DFT results

Crystal	Space group	Case	Theory	Remark	Result
dissociative (e,2e) ionization of gas-phase Ru(PH3) to PH3⁺ and neutral Ru	-	-	ωB97M-V//ωB97X-D3(BJ)	not checked against measurements; a species has a lower, rearranged form; an atom's spin-orbit lowering may be too small	thermochemical reaction threshold ΔE(0 K) 11.10 eV
amorphous SiO2 film surface with an areal OH density of 4.1/nm²	-	reaction O-H* + Ru(EtCp)2 → O-Ru(EtCp)* + EtCpH (Ru(EtCp)2 = bis(ethylcyclopentadienyl)ruthenium) at a full inhibitor layer of benzotriazole (bound by benzotriazole + OH* → C6H4N3* + H2O; 2.1 per nm²), 1.45 nm² cell, gas at 10 Pa	transition-state theory on HSE06-D3(BJ)//r²SCAN+rVV10	not checked against measurements; an unconfirmed saddle; one patch of a glass that a learned potential made; the slab has a lower form; with estimated vibrations	Arrhenius activation energy of the reaction from the adsorbed state at 250 °C 2.71 eV; log10 k_fwd (k_fwd in s⁻¹, adsorbed reactant) at 250 °C -15.0; log10 of the back-reaction rate constant in s⁻¹ at 250 °C 5.9; log10 of the reaction probability per impingement at T = 250 °C -23.7
single Ag atom on unsupported 1H-phase WS2 monolayer with a pore left by removing one W and its full shell of six S	-	-	r²SCAN+rVV10	this method missed its lab check; the empty opening is metastable	E_sheet + E_free atom − E_sheet+atom at the most stable site 4.95 eV; energy at the most stable site relative to bulk Ag -1.78 eV; energy at the global minimum site vs. adatom on the pristine sheet -4.24 eV
adsorbed HI on the distorted bare c-TaN(100) surface	-	coverage 0.65 per nm², intact	RPBE	the same calculation in r2SCAN+rVV10 missed its lab check; the program warned about an electronic state; the thin slab distorts; the surface is metastable, as it has a lower form; at best metastable, as a reacted form is lower in r2SCAN+rVV10	energy of adsorption, negative when adsorption is favorable -0.05 eV
gas-phase reaction BEtCl2 → BHCl2 + C2H4	-	-	transition-state theory on ωB97M(2)//PBE0-D3(BJ)	not checked against measurements	log10 of the high-pressure-limit rate constant in s⁻¹ at 200 °C -8.3; log10 of the high-pressure-limit rate constant in s⁻¹ at 300 °C -4.6; log10 of the high-pressure-limit rate constant in s⁻¹ at 400 °C -2.0
bare Ru(0001) slab	-	(1-ethyl-1,4-cyclohexadiene)(ethylbenzene)ruthenium adsorbed on a full inhibitor layer of pyridine (bound by pyridine → pyridine*; 2.5 per nm²), 1.57 nm² cell	transition-state theory on r²SCAN+rVV10	not checked against measurements; with estimated vibrations	Arrhenius activation energy for molecular desorption (250 °C) 0.94 eV; log₁₀ of the Arrhenius prefactor for desorption of the intact molecule, in s⁻¹, at 250 °C 19.1; common logarithm of k_des in s⁻¹ for the molecularly adsorbed species leaving intact at 150 °C 7.9; common logarithm of k_des in s⁻¹ for the molecularly adsorbed species leaving intact at 250 °C 10.1; common logarithm of k_des in s⁻¹ for the molecularly adsorbed species leaving intact at 350 °C 11.5
pseudomorphic Mo overlayer on Ti(0001)	-	-	r²SCAN+rVV10	this method missed its lab check on wetting; the slab's magnetism may be an artefact	differential formation energy per atom of monolayer 1, unstrained bulk metal reference (wetting if negative) 0.60 eV; formation energy per atom of monolayer 2 relative to the unstrained bulk metal 0.19 eV; formation energy per atom of monolayer 3 relative to the unstrained bulk metal 0.39 eV; excess surface energy of the monolayer-covered substrate over the bare substrate, bulk-metal reference 1.30 J/m2; energy released per atom on forming the first monolayer from free gas-phase atoms (positive if exothermic) 5.39 eV; overlayer-to-subsurface energy difference per atom, E_sub − E_surf, for the first ML capped by one substrate layer -0.59 eV
gaseous Si(CH3)3(OCH(CH2N(CH3)2)(CH3))	-	-	PBE0-D3(BJ)	-	shortest C–H bond 1.090 Å; longest C-H bond length 1.10 Å; d_min(C-C) 1.510 Å; upper end of the C-C bond length range 1.52 Å; carbon-oxygen bond length 1.41 Å; shortest C–N bond 1.440 Å
conversion of adsorbed Rh(CH2CHCH2)3 and adsorbed oxygen into adsorbed Rh(CH2CHCH2)2 and adsorbed CH2CH(CH2)O on Rh(211)	-	-	optB88-vdW//rev-vdW-DF2	this method puts whole depositions too far uphill	surface reaction energy ΔE, each adsorbate in its own cell 0.09 eV
amorphous InGaZnO4 quenched at 270 K/ps	-	O atom (neighbours Zn at 1.85 Å (which has 4 O), Zn at 1.92 Å (4 O), In at 2.08 Å (6 O)), defect-free, quenched sample 2, 1 eV broadening, energy scale calibrated to ZnO's measured peak	LAK with a full core hole on r²SCAN geometries	such values missed their lab check; a learned potential made the glass	rising-edge energy at 0.25 Mb in the O K-edge absorption spectrum 531.43 eV; centroid energy of the O K-edge absorption spectrum between 528 and 548 eV 538.68 eV; O K-edge XANES peak energy (peak 1 of 4) 533.0 eV; energy of the 2nd of 4 peaks in the O K-edge XANES 537.5 eV; position of the 3rd of 4 oxygen K-edge X-ray absorption peaks 542.1 eV; O K-edge XAS peak position (4th of 4 peaks) 544.3 eV
cubic Y2O3	Ia-3	Zn on Y's site, charge -1, on the Y site with 6 O at 2.28 Å, atom: Y with 6 O at 2.23 to 2.34 Å, 3.4 Å from the defect	HSE06 ΔSCF on r²SCAN geometries	such values missed their lab check, which had only other elements	Y 3d BE shift referenced to the same crystallographic site in the pristine host -0.38 eV; Y 3d core-level binding energy shift relative to the average over Y sites in the perfect crystal -0.40 eV
gas-phase reaction Rh(CH2CHCH2)3 → Rh(CH2CHCH2) + CH2CHCH2CH2CHCH2	-	-	r²SCAN-D4//PBE0-D3(BJ)	not checked against measurements	ΔrH(298 K) 250.8 kJ mol⁻¹
gas-phase dissociative electron attachment e⁻ + SnMe(OH)2 → Sn(OH)2 + CH3⁻	-	-	B2GP-PLYP-D3(BJ)//ωB97X-D3(BJ)	not checked against measurements	thermochemical reaction threshold ΔE(0 K) 0.73 eV
single Cu impurity atom in a borosilicate glass of composition four B to 15 Si	-	Fermi level at mid-gap	r²SCAN	not checked against measurements; the glass is a bond-switching model	thermodynamically stable charge state 1 e
W	Im-3m	free-standing 0.76 nm diameter [100] nanowire, 9 atoms per repeat	r²SCAN	-	mean relative bond-length change Δd/d0 on relaxing the ideal bulk-truncated structure -3.2 %; maximum internuclear distance across the wire 5.8 Å
one Ni-for-Si substitution 4.1 Å deep in NbSi2(10-12) with Si termination	-	-	rev-vdW-DF2	this method missed its lab check on pure metals	energy of substituting an atom from ferromagnetic solid nickel for silicon, with the removed atom going to solid silicon 1.28 eV
Sr-Sn co-doped h-BN-like GaN (8.33% Sr, 8.33% Sn of cation sites), constrained to be planar	-	stress-free, one quasi-random Ga40Sr4Sn4N48 cell	r²SCAN+rVV10	-	effective coordination number of nitrogen 3.4; mean interatomic distance from N to its bonded neighbors 1.979 Å
H atom transfer from adsorbed CH3CH2CH2CH3 to the Si-terminated CoSi2(111) surface, leaving CH3CH2CH2CH2*	-	-	harmonic transition-state theory on RPBE//rev-vdW-DF2	the reactant is unbound in this method, so this means little	decadic logarithm of the forward rate coefficient in s⁻¹ at 200 °C -2.9; decadic logarithm of the forward rate coefficient in s⁻¹ at 300 °C -0.3; decadic logarithm of the forward rate coefficient in s⁻¹ at 400 °C 1.5
SnF4(001)	-	reaction Sn* + F* + HI(g) → SnI* + HF(g) at a top Sn atom (originally bonded to 6 F), 1.65 nm² cell	ωB97M-V//r²SCAN+rVV10	not checked against measurements	reaction energy for uptake of the ligand -0.71 eV
cubic Cu	Fm-3m	atomic hydrogen adsorbed on the (111) surface, unreconstructed, with the A step (close-packed, with a square microfacet), on the vicinal (557) surface with terraces 12.4 Å wide, one H per 7.6 Å of step, with H at the step, in an hcp hollow, bonded to 2 Cu of the step's edge and 1 Cu of the terrace	PBEsol	converged only to about 0.04 eV	change in work function (Φ − Φ_clean) 0.08 eV
Zn-doped GaN (P63mc, 2.08% of Ga sites substituted, 9.2×10²⁰ cm⁻³)	-	periodic array of neutral dopants, at the undoped r2SCAN lattice, no spin-orbit coupling	TASK on r²SCAN geometries	not checked against measurements	distance of EF below the VB edge (undoped host, equal number of holes, jellium countercharge) 0.136 eV
amorphous Si3N4 with 4.3 NH2 and 4.3 NH per nm²	-	RuO4 adsorbed on a full inhibitor layer of acetylacetone (enol) (bound by Hacac + NH2* → C5H7O2* + NH3; 3.4 per nm²), 1.16 nm² cell	r²SCAN+rVV10	not checked against measurements; one patch of a glass that a learned potential made; the slab has a lower form	molecular E_ads, negative for exothermic adsorption -0.49 eV
Y-doped m-HfO2 (P21/c), 12.5 cat% Y, with 3.12% compensating O vacancies	-	stress-free, one quasi-random Hf28Y4O62 cell	LDA	-	smallest pseudocubic lattice constant 5.100 Å; second-longest pseudocubic lattice parameter 5.154 Å; longest pseudocubic axis 5.249 Å
CH3NCH2 adsorbed on Ru/Si-terminated CsCl-type RuSi(110)	-	-	rev-vdW-DF2	-	shortest C-Ru distance (adsorbate C, surface Ru) 2.15 Å; shortest N-Si distance (adsorbate N, surface Si) 1.84 Å; shortest N-Ru distance (adsorbate N, surface Ru) 2.25 Å; carbon–hydrogen bond length in the adsorbate 1.10 Å; carbon–nitrogen bond length in the adsorbate 1.47 Å
thermal ALD of Al3Ti on Al-terminated Al3Ti(110) using Ti(C6H6)2, Al(CH3)2Cl and H2 in sequence	-	doses: 10 Pa for 2 s then 100 Pa for 10 s then 100 Pa for 10 s, with 5 s purges	a mean-field microkinetic model on RPBE//rev-vdW-DF2 (worse than guessing on published processes)	this model missed its lab check; the model has no sink for the precursor's carbon, so any that stays limits growth; no growth of Al3Ti, with solid C favoured; that may be false, as this functional puts deposition too far uphill; the co-reactant alone keeps depositing its own metal; not yet steady	net Al loading per cycle at T = 300 °C 0.45 atoms/nm²; net Ti loading per cycle at T = 300 °C 0.00 atoms/nm²
electron-impact ion-pair formation from gas-phase Si(O)H(OH) giving SiH(OH)⁺ and O⁻	-	-	PBE0-D3(BJ)//ωB97X-D3(BJ)	not checked against measurements	thermochemical reaction threshold ΔE(0 K) 13.39 eV
the first transition state in the aqueous cleavage of the Si-O bond of Si(OSiH3)3-OH (a cluster model of SiO2) by HF with H3PO4	-	3 further explicit waters, etchant at 1 mol/L, its parts already together, associative path; at this point: Si-F forms and H transfer	B3LYP-D4/C-PCM	-	interatomic distance r(Si-O) for the bond to the departing group 1.670 Å; magnitude of the imaginary frequency ν‡ 156 1/cm; internuclear distance of the nascent Si–F bond 2.118 Å; angle between the forming bond and the leaving-group bond 82 degrees
HCHO(ads) on TiSi2(021) (C49 structure, Si termination, a < c < b)	-	-	rev-vdW-DF2	the surface itself rearranges	ZPE change on adsorption 0.11 eV; total net Bader charge summed over the adsorbate atoms -1.20 e; change in work function due to adsorption of one adsorbate per 1.36 nm² -0.24 eV; upper end of the adsorbate's harmonic vibrational spectrum 2987 1/cm
amorphous In-Ga-Zn-O (In:Ga:Zn = 10:1:1)	-	In atom (bonded to 6 O at 2.18 to 2.30 Å), defect-free, quenched sample 4	r²SCAN with semicore states	such values missed their lab check, which had only other elements; a learned potential made the glass	¹¹⁵In NMR quadrupolar coupling parameter C_Q 213 MHz
amorphous In-Ga-Zn-O (In:Ga:Zn = 2:1:1)	-	In atom (bonded to 6 O; 3.87 Å from the defect) at an O vacancy holding two H (charge 0; as two H on metals; the missing O was bonded to 2 Ga and 1 Zn; nearest metals Ga at 1.9 Å, Zn at 1.9 Å, Ga at 2.2 Å, Ga at 2.8 Å and In at 3.6 Å)	HSE06 on r²SCAN geometries	such values missed their lab check, which had only other elements; a learned potential made the glass; includes a lasting rearrangement of the glass; the sign means little, as η is near 1	¹¹⁵In NMR quadrupolar coupling parameter C_Q 144 MHz
gas-phase reaction [ScF3]2 → 2 ScF3	-	-	a collision-limit estimate on r²SCAN-D4//PBE0-D3(BJ)	not checked against measurements	log10 k∞ (s⁻¹), upper bound, 200 °C -7.9; log10 k∞ (s⁻¹), upper bound, 300 °C -3.3; log10 k∞ (s⁻¹), upper bound, 400 °C -0.1
reaction WO2Br2(g) → WOBr2(g) + O(g)	-	-	ωB97M-V//ωB97X-D3(BJ)	not checked against measurements; a ground state's spin is unsure	bond dissociation energy D_0 6.81 eV